Calculated properties

Task: estimate the r2SCAN+rVV10 on r2SCAN geometries result for amorphous Zr2Al2O7 with one added Mo atom (EF − E_VBM = Eg/2) (remark: not checked against measurements; a learned potential made the glass).
Answer: ground-state charge state 3 e

Task: estimate the ωB97M(2)//PBE0-D3(BJ) result for the gas-phase reaction SiMeCl3 + H2O → SiMeCl2(OH) + HCl.
Answer: enthalpy of reaction at 298 K -17.5 kJ/mol

Q: What does r2SCAN+rVV10 give for Ti(NMe2)4 adsorbed on a free monolayer of MoS2, with one top S in 16 missing (molecular adsorption, coverage 0.72 nm⁻²) (remark: the gap nearly closes, so it's sensitive to the cell and method)?
A: The d_min(H_ads···S_surf), nonbonded is 2.79 Å and the maximum change in Ti–N bond length upon adsorption is 0.016 Å.

Q: What does transition-state theory on ωB97M-V//r2SCAN+rVV10 give for pentanenitrile adsorbed on amorphous SiO2 film surface with an areal OH density of 4.1/nm² (1.45 nm² periodic slab model) (remark: not checked against measurements; one patch of a glass that a learned potential made; the slab has a lower form)?
A: The activation energy of non-dissociative desorption at 250 °C (Arrhenius) is 1.14 eV, the lg(k_des/s⁻¹), molecular desorption, T = 150 °C is 4.6, the lg(k_des/s⁻¹), molecular desorption, T = 250 °C is 7.2, the lg(k_des/s⁻¹), molecular desorption, T = 350 °C is 8.9 and the lg(k_des/s⁻¹), molecular desorption, T = 450 °C is 10.2.

Task: estimate the HSE result for an interstitial H2 molecule in amorphous In-Ga-Zn oxide (In:Ga:Zn = 4:1:1) (mean across sites adjacent to voids) (remark: a learned potential made the glass; not checked against measurements).
Answer: lowest activation energy Ea for single-step conversion of H2 to an M–H/OH pair at net charge 0 0.52 eV and lowest single-hop diffusion barrier for H2 (q = 0) 0.96 eV

Q: What does ωB97M-V//ωB97X-D3(BJ) give for the gas-phase dissociation Fe(CO)4(NCMe)⁻ (in loosely held pieces) → Fe(CO)3(NCMe)⁻ + CO (NCMe: acetonitrile) (remark: not checked against measurements; the double hybrid and the other functionals disagree)?
A: The ΔE of dissociation at 0 K is 1.93 eV.

Q: What does ωB97M-V//ωB97X-D3(BJ) give for the breakup of the free negative ion VOBr3⁻ into VOBr2⁻ and Br fragments (remark: not checked against measurements; unsure, as CCSD(T) disagrees)?
A: The ΔE of dissociation at 0 K is 3.06 eV.

Task: estimate the optB88-vdW//rev-vdW-DF2 result for a layer of surface-bound CHC on (021)-oriented ZrSi2 with silicon termination (unit cell with c < a < b) (periodic surface cell of 0.92 square nanometres) (remark: not checked against measurements).
Answer: E_form per adsorbate (mean, 1.1 nm⁻², reference states CH4(g), H2(g)) 2.69 eV, E_form per adsorbate (mean, 2.2 nm⁻², reference states CH4(g), H2(g)) 2.70 eV, E_form per adsorbate (mean, 3.3 nm⁻², reference states CH4(g), H2(g)) 2.71 eV, E_form per adsorbate (mean, 5.5 nm⁻², reference states CH4(g), H2(g)) 2.87 eV and E_form per adsorbate (mean, 6.6 nm⁻², reference states CH4(g), H2(g)) 2.89 eV

Task: estimate the rev-vdW-DF2 result for Ni/Si-terminated NiSi(111) with adsorbed cyclo-C(CCH)CCHCHCH.
Answer: net charge of the adsorbed species by Bader analysis -2.68 e, adsorption-induced work function change at a coverage of one adsorbate per 1.16 nm² -0.28 eV and maximum harmonic vibrational wavenumber of the adsorbate 3137 1/cm

Task: estimate the ωB97M-V//ωB97X-D3(BJ) result for gaseous Fe(CO)3(NCMe)⁻ (anion of: (acetonitrile)tricarbonyliron).
Answer: ground state multiplicity M 2

Q: What does HSE06 ΔSCF give for an N atom (bonded to 1 B at 1.53 Å and 2 Si at 1.70 to 1.72 Å; bonded to the added B; 2.1 Å into the amorphous Si4O5N2 from the interface) at a Si dangling bond (backed by two N and one O) with B in place of the Si (charge 0; 1.6 Å into the amorphous Si4O5N2 from the interface) in a stack of Si4O5N2/Si(001) (remark: atoms' shifts narrowly missed their lab check; one small model of the interface)?
A: The N 1s core-level shift with respect to the mean binding energy in the interior of a-Si4O5N2 without the defect is -0.17 eV.

Q: What does transition-state theory on r2SCAN+rVV10 give for tetrakis(dimethylamido)hafnium adsorbed on a full inhibitor layer of butanethiol (bound by BuSH + OH* → C4H9S* + H2O; 4.1 per nm²), less one molecule per cell, on a-MoO3 surface (4.1 OH nm⁻²) representing the native oxide of molybdenum (A = 1.46 nm², P = 10 Pa) (remark: not checked against measurements; one patch of a glass that a learned potential made; with estimated vibrations)?
A: The log10 of the equilibrium fractional coverage of the molecular (non-dissociated) precursor state at 250 °C, ignoring its reactions is -6.7.

Task: estimate the ωB97M-V//r2SCAN+rVV10 result for GeH4 adsorbed on single-layer WSe2 without a substrate (molecular adsorption, coverage 0.66 nm⁻²) (remark: not checked against measurements).
Answer: E_slab+ads − E_slab − E_ads,free -0.24 eV

Q: What does r2SCAN+rVV10 give for one Re atom on a perfect, vacancy-free 1T-SnS2 ML sheet (freestanding) (at the top of the penetration barrier)?
A: The sheet distortion energy (E_dist) is 6.25 eV.

Task: estimate the rev-vdW-DF2 result for HCOOH* + Cl* → HCOO* + HCl* on Ir(111) (remark: not checked against measurements).
Answer: surface reaction energy ΔE, each adsorbate in its own cell 0.55 eV

Q: What does PBEsol ΔSCF on r2SCAN+rVV10 geometries give for a surface Co atom (bonded to 9 Co, and to Cl of the adsorbate; 0.1 Å above the adsorbate-free surface's top heavy atom; one of 6 alike) beside reacted BCl3 (split into BCl (on Co) and 2 × Cl (on Co)) on bare Co(0001) (coverage 1.19 per nm²) (remark: its lab check passed, but had no case like this; its calibration, in a metal, may not carry over; other products may be lower; about the mean of a spin-split line)?
A: The Fermi-referenced Co 2p3/2 XPS binding energy calibrated to a single measured peak is 778.15 eV.